the gas-phase dissociative electron attachment e⁻ + GeH2Et2 → GeH2Et⁻ + C2H5 was studied in r²SCAN-D4//ωB97X-D3(BJ) (remark: not checked against measurements), where its reaction threshold energy from thermochemistry at 0 K equals 1.49 eV.